Simulation summary

harmonic transition-state theory on RPBE//rev-vdW-DF2 run on the reaction Ru(EtCp)(dmpd)* + O* → Ru(CH3C(CH)CHC(CH2)CH3)(EtCp)* + OH* on Ru(10-15), dmpd: 2,4-dimethylpentadienyl finished: log10 of the backward rate constant in s⁻¹ (300 °C, per site at unit coverages) = 0.0
r2SCAN with half a core hole run on amorphous phase of In-Ga-Zn-O with 1:1:2 cation stoichiometry, O atom (of a hydroxyl; neighbours Zn at 2.14 Å (which has 5 O), In at 2.18 Å (6 O), In at 2.37 Å (6 O); H at 0.967 Å; 0.97 Å from the defect) at interstitial H (charge +1; as a hydroxyl; nearest metals Zn at 2.5 Å, Zn at 2.6 Å, In at 2.7 Å, In at 2.8 Å and Ga at 2.9 Å) (remark: such values missed their lab check; a learned potential made the glass; includes a lasting rearrangement of the glass) finished: shift of the onset of the O K-edge absorption (relative to the same atom without the defect) = 2.12 eV, shift of the centroid of the O K-edge absorption (relative to the same atom without the defect) = 1.49 eV
PBEsol run on Y-substituted Pbca ZrO2 (antipolar orthorhombic), Y/(all cations) = 6.25%, compensating O vacancy site fraction = 1.56%, coherent with the (111) plane of the polar phase at +2% biaxial strain, in its own most stable orientation, one SQS supercell (Zr30Y2O63) (remark: not checked against measurements) finished: energy relative to the polar Pca21 film = -2.0 meV per formula unit
CCSD(T)//ωB97X-D3(BJ) run on gas-phase dissociative ionization e⁻ + Me2SO2 → CH3SO2CH2⁺ (rearranged) + H + 2 e⁻, parent molecule: dimethyl sulfone (remark: not checked against measurements) finished: thermochemical threshold energy at 0 K = 11.96 eV
r2SCAN-D4//ωB97X-D3(BJ) run on gas-phase dissociative electron attachment e⁻ + InCl2(NHtBu) → InCl(NHtBu) + Cl⁻ (remark: not checked against measurements) finished: thermochemical threshold energy at 0 K = 0.18 eV
RPBE-D3//r2SCAN+rVV10 run on WF6 adsorbed on fluorinated β-Ga2O3(010) with 2.9 terminal and 8.7 bridging F per nm², intact molecule, surface coverage 0.73 nm^-2 (remark: not checked against measurements; the surface is metastable, as it has a lower form) finished: adsorption energy (negative if bound) = -0.09 eV
ωB97M-V//r2SCAN+rVV10 run on N on freestanding ML-WS2, coverage 0.72 per nm², reacted: NS (with S from the surface, on W) (remark: not checked against measurements; other products may be lower) finished: reactive adsorption energy from the gas (negative if exothermic) = -2.58 eV
r2SCAN molecular dynamics run on chlorine-modified silicon (100) (starting surface: clean, p(2×2) asymmetric dimers, amount added: 6.8 atoms/nm²), recoil ejection of SiCl from the surface, single trajectory, recoil energy 9.526 eV, whole SiCl group kicked along the outward surface normal, 3 Si–Si bonds to the surface, group's Si atom 1.94 Å below the topmost atom, 1.18 nm² cell, 0 K finished: magnetic moment within the SiCl's atomic spheres (at 9.72 fs) = 0.00 μB, magnetic moment within the SiCl's atomic spheres (at 20.2 fs) = 0.00 μB, magnetic moment within the SiCl's atomic spheres (at 33.85 fs) = 0.00 μB, magnetic moment within the SiCl's atomic spheres (at 50.62 fs) = 0.00 μB, magnetic moment within the SiCl's atomic spheres (at 69.29 fs) = 0.00 μB, magnetic moment within the SiCl's atomic spheres (at 91.63 fs) = 0.00 μB
ωB97X-D3(BJ) run on gas-phase abstraction Ir(EtCp)(cod) + CH3 → Ir(cyclo[CH2CH2CHCHCH2CHCHCH])(EtCp) + CH4, cod: 1,5-cyclooctadiene finished: C-H distance (reacting bond in the first reactant) = 1.10 Å, C-H Mayer bond order (reacting bond in the first reactant) = 0.94, Hirshfeld charge on the Ir in the first reactant = 0.19 e, Hirshfeld charge on the C at the reaction site in the first reactant = -0.08 e
r2SCAN+rVV10 run on tetragonal (P42/nmc) HfO2 with Te on 3.12% of the cation sites, stress-free, one quasi-random Hf31TeO64 cell finished: mean Bader charge of Te = 2.50 e, mean Bader charge of Hf = 2.74 e, mean Bader charge of O = -1.36 e
rev-vdW-DF2 run on CH3NH2 adsorbed on Al/Sc-terminated Al3Sc(111) finished: shortest bond from adsorbate N to surface Sc = 2.36 Å, C-H bond length within the adsorbate = 1.10 Å, C-N bond length within the adsorbate = 1.48 Å, N-H bond length within the adsorbate = 1.03 Å
HSE06//r2SCAN+rVV10 run on hydroxyl-covered (111) facet of bixbyite-structured In2O3 carrying 3.4 bridged OH groups per square nanometer, after taking up 4.5 HCl per square nanometer, removal of one surface atom as H2O(g), 1.78 nm² slab cell (remark: not checked against measurements; a rebuilt layer, which a real surface needn't reach; an upper bound) finished: removal energy (at the easiest site found, with any ligands taken from the surface) = 0.56 eV